GeSi2N4 (space group Pm), neutral N-site vacancy (site 5 of 8), periodic cell with 28 atoms | DFT-r2SCAN (remark: doubtful) | total spin moment ms of the cell: 0.500 Bohr magnetons | largest local spin magnetic moment μ_spin: 0.133 Bohr magnetons
ZnIn2S4 (space group Fd-3m), neutral In vacancy, 28-atom cell | DFT (LDA) (remark: doubtful) | total spin moment ms of the cell: 0.993 Bohr magnetons
K2S (space group Fm-3m), neutral Li in an interstitial position, periodic cell with 24 atoms | WC (remark: doubtful) | total spin moment ms of the cell: 0.010 Bohr magnetons | largest local spin magnetic moment μ_spin: 0.001 Bohr magnetons
SnSiS2Se2 (space group C2), Cl-on-Se substitution, 10% Cl-doped | DFT-PBEsol | total spin moment ms of the cell: 1 Bohr magnetons | largest local spin magnetic moment μ_spin: 0.144 Bohr magnetons
CsBrF4 (space group Immm), neutral Cs vacancy, 24-atom cell | DFT-PBEsol | total spin moment ms of the cell: 0.997 Bohr magnetons | largest local spin magnetic moment μ_spin: 0.062 Bohr magnetons
BN (space group P-6m2), neutral N vacancy (site 2 of 2), 48-atom cell | DFT (LDA) (remark: doubtful: the moment doesn't fit the electron count, so bands are partly filled on this k-mesh) | total spin moment ms of the cell: 0.775 Bohr magnetons | largest local spin magnetic moment μ_spin: 0.032 Bohr magnetons
rock-salt SrTe (space group Fm-3m), I-on-Te substitution, on 1 of 16 sublattice sites | DFT-PBEsol (remark: doubtful) | total spin moment ms of the cell: 0.006 Bohr magnetons | largest local spin magnetic moment μ_spin: 0.000 Bohr magnetons
Mg6S2Se3Te (space group P3m1), Sb-on-S substitution (site 1 of 2), on 1 of 6 sublattice sites | PBEsol+D3(BJ) (remark: doubtful: the moment doesn't fit the electron count, so bands are partly filled on this k-mesh) | total spin moment ms of the cell: 0.697 Bohr magnetons | largest local spin magnetic moment μ_spin: 0.170 Bohr magnetons
LiBr (space group I4/mmm), neutral Br-site vacancy, 32-atom simulation cell, +2% equibiaxial strain parallel to (001) | DFT-r2SCAN | total spin moment ms of the cell: 1 Bohr magnetons | largest local spin magnetic moment μ_spin: 0.018 Bohr magnetons
Y2ScAlN4 (space group R-3m), C-on-N substitution (next to 3 Al and 3 Y), on 1 of 16 sublattice sites | DFT-PBE | total spin moment ms of the cell: 0.926 Bohr magnetons | largest local spin magnetic moment μ_spin: 0.358 Bohr magnetons
rhombohedral Al4C3 (space group R-3m), Si substituting for Al (site 1 of 2), 1 in 16 | DFT-HSE06 (remark: doubtful) | total spin moment ms of the cell: 0.001 Bohr magnetons | largest local spin magnetic moment μ_spin: 0.000 Bohr magnetons
Ga2SeS (space group P-6m2), neutral F in an interstitial position, periodic cell with 32 atoms | optB86b-vdW (remark: doubtful) | total spin moment ms of the cell: 0.433 Bohr magnetons | largest local spin magnetic moment μ_spin: 0.015 Bohr magnetons
Mg2Zn3Te5 (space group Cm), Ag-on-Zn substitution (site 3 of 3), on 1 of 9 sublattice sites | DFT (LDA) (remark: doubtful) | total spin moment ms of the cell: 0.298 Bohr magnetons | largest local spin magnetic moment μ_spin: 0.056 Bohr magnetons
HfSi4C5 (space group I-4), B substituting for C (next to 4 Si), 1 in 20 | DFT-r2SCAN | total spin moment ms of the cell: 1 Bohr magnetons | largest local spin magnetic moment μ_spin: 0.172 Bohr magnetons
In3GaAlP5 (space group R3m), Pb-on-In substitution (site 3 of 3), 11.1% Pb-doped | DFT-r2SCAN (remark: doubtful) | total spin moment ms of the cell: 0.111 Bohr magnetons | largest local spin magnetic moment μ_spin: 0.017 Bohr magnetons
SnSi4C5 (space group I-4), neutral Si-site vacancy, periodic cell with 30 atoms | DFT (LDA) | total spin moment ms of the cell: 2 Bohr magnetons | largest local spin magnetic moment μ_spin: 0.518 Bohr magnetons